First-principles data

Q: What does RPBE+D4 give for P substituting for Ni at the coincidence interface of NiAl(110) with two sheets of graphene (one solute atom per 1.04 nm², matched at 9:20 surface cells, rotated by 30°, graphene strained by 0.8% and -1.2%) (remark: not checked against measurements; an idealized interface, with no sites tried inside the graphene)?
A: The E_seg,min (from a substitutional site in bulk NiAl, negative if bound) is -1.50 eV.